Simulation summary

According to PET-MAD-S 1.6+D3(BJ) (machine-learned potential), As incorporated on the Ge sublattice (As_Ge) (next to 3 Si and 1 Sn) in rhombohedral SnSi5C4Ge2 in R3, no. 146 (1 in 4) has a substitutional energy of -0.60 eV.
According to r²SCAN, Hf incorporated on the Ti sublattice (Hf_Ti) in orthorhombic WTi in Cmmm, no. 65 (1 in 16) (remark: doubtful: it includes the strain energy of another functional's geometry) has a substitutional energy of 0.47 eV.
According to r²SCAN, Nb substituting for Ta (next to 7 Ge and 3 Si) in Ta3Ge5Si in C2 (1 in 9) has a substitutional energy of -0.39 eV.
According to MACE-MPA-0 (machine-learned potential), Cd incorporated on the Li sublattice (Cd_Li) in cubic Pt2Li in Fd-3m, no. 227 (1 in 8) has a substitutional energy of 0.69 eV.